Simulation summary

Si(110) surface with H termination, reaction BH3(g) + H* → BH2* + H2(g) (exchange with a surface group; the two bonds swap partners) at a surface Si atom, 1.25 nm² surface cell; ωB97M-V//r2SCAN+rVV10 with a CCSD(T) cluster correction (remark: not checked against measurements); adsorption energy of the reactant before it reacts (negative values mean binding) -0.56 eV; reaction energy after desorption of the gaseous product, relative to the separated reactants 0.18 eV; ΔE_rxn from the separated reactants to the adsorbed products, prior to desorption 0.13 eV; energy required to desorb the gaseous product 0.05 eV